Computed values

## non-polar orthorhombic (Pbcn) HfO2 with S on 3.12% of the anion sites, fully relaxed Hf32O62S2 supercell
r2SCAN+rVV10 results
Bader charge of Hf (average): 2.72 e
Bader charge of O (average): -1.37 e
Bader charge of S (average): -1.19 e

## HfO2 in the polar orthorhombic (Pca2₁) phase with anion-site C (3.12%) and compensating vacancies on 3.12% of the O sites, fully relaxed Hf32C2O60 supercell
r2SCAN+rVV10 results
Bader charge of Hf (average): 2.66 e
Bader charge of O (average): -1.37 e
Bader charge of C (average): -1.48 e